| Compound | Space group | Functional | Result |
|---|---|---|---|
| KNaLiP | R3m | MACE-MPA-0 (machine-learned potential) | heat of formation -0.38 eV/atom |
| ordered BaZr0.5Hf0.5O3 | P4/mmm | HSE06 | density ρ 7.306 g/cm3; mean nearest-neighbour distance 2.255 Å; lattice parameter a 4.175 Å; lattice parameter c 8.352 Å; mean distance d_avg of the 6 nearest atoms from the Hf site 2.083 Å |